DFT results

Crystal & Space group & System & experiment & Theory & Remark & Result \\
\hline
orthorhombic Al$_5$AsGaSb$_5$ & Pmm2 & - & - & r2SCAN meta-GGA & - & volume 28 Å3/atom \\
rocksalt BaTe (110) surface & - & film 19.7 angstroms in thickness & BaTe (cubic, Fm-3m): ionisation energy = 4.8 eV (298 K, photoelectric threshold) & HSEsol & - & ionization potential 4.5 eV \\
hexagonal CRe$_2$ (10$\bar{1}$0) surface & P6$_3$/mmc & film 9.9 angstroms in thickness & - & DFT (PBEsol) & - & work function φ 4.7 eV \\
PtTe$_2$ & - & P-for-Te substitution in a sheet, 7.14% P substitution & - & r2SCAN meta-GGA & - & net spin magnetisation per cell 1 μ_B; highest spin moment of any atom 0.199 μ_B \\
trigonal C$_2$MoSi & P3m1 & neutral vacant Mo site (site 1 of 2), 32-atom cell, chemical potentials of the pure elements & - & rev-vdW-DF2 & doubtful: it includes the strain energy of another functional's geometry & defect formation energy 3.4 eV \\
PbCdS2 & Pmn21 & (100) surface, 7.7 Å film & - & DFT (PBEsol) & - & ionization potential 5.3 eV \\
orthorhombic MoReS$_2$Te$_2$ & Imm2 & - & - & DFT (PBEsol) & - & electronic density of states near the Fermi level (within about 0.4 eV) 0.391 states/eV per atom \\
4H-Ge & - & neutral single vacancy (site 1 of 2), 32-atom cell, chemical potentials of the pure elements & - & DFT (PBE) & doubtful & defect formation energy 2.1 eV \\